Computed values

compound; system; functional; remark; result
α-cristobalite SiO2(101) with 4.9 NH2 per nm²; reaction NH2* + aniline → NHPh* + NH3 (surface group's replacement), 1.63 nm² cell; transition-state theory on rev-vdW-DF2//r²SCAN+rVV10; "not checked against measurements; the surface is metastable, as it has a lower form"; "lg(k/s⁻¹) for passage over the barrier from the adsorbed state at 100 °C -6.4; lg(k/s⁻¹) for passage over the barrier from the adsorbed state at 200 °C -2.5; lg(k/s⁻¹) for passage over the barrier from the adsorbed state at 300 °C 0.1; lg(k/s⁻¹) for passage over the barrier from the adsorbed state at 400 °C 1.9"
otherwise hydrogen-terminated Si(110) surface; reaction F* + H* → HF(g) (recombinative desorption) at two bonded surface atoms (Si-F and Ge-H), 1.25 nm² supercell; transition-state theory on rev-vdW-DF2//r²SCAN+rVV10; "r2SCAN+rVV10 missed its lab check on barriers; the products lie above the transition state"; "barrier-crossing rate constant at 400 °C expressed as log10(k/s⁻¹) -5.4; barrier-crossing rate constant at 600 °C expressed as log10(k/s⁻¹) -1.1; barrier-crossing rate constant at 800 °C expressed as log10(k/s⁻¹) 1.6; barrier-crossing rate constant at 1000 °C expressed as log10(k/s⁻¹) 3.5"
Si(100)-(2×1), with one H on each dimer atom; reaction Si-H* + Hf(OMe)4 → Si-Hf(OMe)3* + MeOH (ligand exchange on a hydrogen-ended surface), 1.18 nm² cell; transition-state theory on rev-vdW-DF2//r²SCAN+rVV10; "not checked against measurements; the products lie above the transition state"; "common logarithm of the rate constant in s⁻¹ for the adsorbed reactant to cross the barrier at 100 °C -1.1; common logarithm of the rate constant in s⁻¹ for the adsorbed reactant to cross the barrier at 200 °C 1.8; common logarithm of the rate constant in s⁻¹ for the adsorbed reactant to cross the barrier at 300 °C 3.8; common logarithm of the rate constant in s⁻¹ for the adsorbed reactant to cross the barrier at 400 °C 5.1"